First-principles data

formula & symmetry & case & functional & remark & result \\
\hline
Fe$_3$CoPd$_2$ & P3m1, trigonal & - & PBEsol & doubtful: the run may have ended in a false, metastable or unconverged electronic or spin state & density of states within about 0.2 eV of the Fermi level 1.616 states/eV per atom; spin polarisation near the Fermi level -9.69 %; largest spin moment on one atom 2.743 μB \\
Ga5Al2P2As5 & R3m & -1.5% uniaxial strain along [1-100] & PET-MAD-S 1.6+D3(BJ) (machine-learned potential) & - & volume 22 Å³/atom \\